- FePd2Ni (P2/m), at p = 4 GPa: revTPSS DOS within ~0.2 eV of EF 0.901 states/eV per atom, ⟨vF⟩ 3.232 10⁵ m/s, spin polarisation near the Fermi level -68.18 %, maximum site-projected spin moment 3.058 μB
- YGa2 (P6/mmm): WC DOS within ~0.2 eV of EF 0.412 states/eV per atom, ⟨vF⟩ 6.367 10⁵ m/s
- Hf2ZrVN4 (Pmmm), at p = 3 GPa: hybrid DFT (HSE06) DOS within ~0.2 eV of EF 0.190 states/eV per atom, spin polarisation near the Fermi level -16.72 %, maximum site-projected spin moment 2.076 μB
- Fe2PdAl2B2 (Cmmm): DFT (r2SCAN) DOS within ~0.2 eV of EF 0.283 states/eV per atom, spin polarisation near the Fermi level 9.19 %, maximum site-projected spin moment 1.520 μB